{"compound": "intermetallic ZrTaRu2", "space_group": "No. 123", "method": "PBEsol+DMFT", "largest lasting magnetic moment of any d shell in the paramagnetic regime [Bohr magnetons]": 0.110, "maximum equal-time d-shell moment [Bohr magnetons]": 1.491, "ratio of the quasiparticle effective mass to the band mass": 1.107}